Calculated properties

Q: What does r²SCAN give for C incorporated interstitially at a (110) twin boundary (TB) in MnP-type NiSi (solute coverage 2.94 atoms/nm²)?
A: The smallest distance between an carbon atom and any silicon atom is 1.83 Å, the smallest distance between an carbon atom and any nickel atom is 1.99 Å, the Bader charge of the C solute is -2.34 e and the grain boundary expansion relative to the clean boundary, measured along the boundary normal is 0.18 Å.

Task: estimate the r²SCAN result for interstitial C at the Σ11 (113)[1-10] symmetric tilt grain boundary in fluorite CoSi2 (solute coverage 1.07 atoms/nm²).
Answer: smallest distance between an carbon atom and any silicon atom 1.88 Å, smallest distance between an carbon atom and any cobalt atom 2.10 Å and grain boundary expansion relative to the clean boundary, measured along the boundary normal 0.06 Å

Task: estimate the r²SCAN result for one C atom captured by the Ti monovacancy in titanium monosilicide [Pnma, orthorhombic] (C coordinated by 2 Si and 3 Ti).
Answer: closest C-Si contact 1.88 Å, closest C-Ti contact 2.00 Å, separation between C and the nearest non-vacant Ti site of the ideal lattice 1.82 Å and off-centre distance of C from the nearest Ti vacancy site 2.5 Å